{"formula": "amorphous In-Zn-O with In:Zn = 5:1", "case": "60 In atoms, defect-free, quenched sample 3", "xc": "r2SCAN with semicore states", "remark": "such values missed their lab check, which had only other elements; a learned potential made the glass", "average magnitude of the ¹¹⁵In quadrupole coupling constant C_Q over all In atoms [MHz]": 226, "magnitude of the ¹¹⁵In quadrupole coupling constant C_Q averaged over the 28 atoms with 5 O nearest neighbors [MHz]": 232, "magnitude of the ¹¹⁵In quadrupole coupling constant C_Q averaged over the 30 atoms with 6 O nearest neighbors [MHz]": 217}
{"formula": "amorphous phase of In-Ga-Zn-O with 2:3:1 cation stoichiometry", "case": "24 In atoms, defect-free, quenched sample 6", "xc": "LAK on r2SCAN geometries", "remark": "such values missed their lab check, which had only other elements; a learned potential made the glass", "average magnitude of the ¹¹⁵In quadrupole coupling constant C_Q over all In atoms [MHz]": 218, "magnitude of the ¹¹⁵In quadrupole coupling constant C_Q averaged over the 10 atoms with 5 O nearest neighbors [MHz]": 254, "magnitude of the ¹¹⁵In quadrupole coupling constant C_Q averaged over the 13 atoms with 6 O nearest neighbors [MHz]": 192}
{"formula": "amorphous phase of In-Ga-Zn-O with 10:1:1 cation stoichiometry", "case": "defect-free", "xc": "DFT-r2SCAN", "remark": "such values missed their lab check, which had only other elements; a learned potential made the glass", "per-sample mean magnitude of the ¹¹⁵In nuclear quadrupole coupling constant C_Q, averaged across 7 quenched samples [MHz]": 201, "minimum over 7 quenched structures of the average absolute quadrupolar coupling C_Q for ¹¹⁵In [MHz]": 191, "average magnitude of the ¹¹⁵In quadrupole coupling constant C_Q, highest of 7 melt-quenched structures [MHz]": 213, "1σ configurational spread of the mean ¹¹⁵In quadrupole coupling magnitude C_Q among 7 quenched configurations [MHz]": 8}